{"compound": "TaNb5As3P3", "space_group": "Imm2, #44", "system": "neutral antisite phosphorus on the arsenic sublattice (site 3 of 3), vs. pure elements, 48 atoms/cell", "method": "PBEsol", "defect formation energy [eV]": -0.70}
{"compound": "Ti4VCrN6", "space_group": "C2/m, #12", "system": "neutral vacant titanium site (site 1 of 2), vs. pure elements, 24 atoms/cell", "method": "PBEsol", "defect formation energy [eV]": 3.23}
{"compound": "Ba2MgPd4In3", "space_group": "P-4m2, #115", "system": "neutral vacant palladium site (site 1 of 3), vs. pure elements, 30 atoms/cell", "method": "PBEsol", "defect formation energy [eV]": 0.94}
{"compound": "Hf3VCN3", "space_group": "Amm2", "system": "neutral V vacancy, 32-atom cell, from the pure elements", "method": "r2SCAN+rVV10", "remark": "doubtful: it includes the strain energy of another functional's geometry", "defect formation energy [eV]": 2.81}